Task: estimate the r2SCAN+rVV10 shifted to the HSE06 gap result for C12H8Cl3NO2S (P-1).
Answer: refractive index in the long-wavelength limit 1.79, high-frequency relative permittivity 3.22, refractive index n (λ = 589 nm) 1.84, Δn (long-wavelength limit) 0.225, optical birefringence at 589 nm 0.255 and Abbe number 23

Task: estimate the r2SCAN+U shifted to the HSE06 gap result for DyCrO4 (I4122) (remark: 4f levels left out).
Answer: calculated absorption onset relative to the band gap 0.34 eV, direct absorption edge (α = 10 μm⁻¹) 2.36 eV, linear absorption coefficient (direct transitions, 589 nm) 0.00 per μm and maximum theoretical PV efficiency for a 0.5-micrometer-thick absorber (direct absorption only) 9.2 %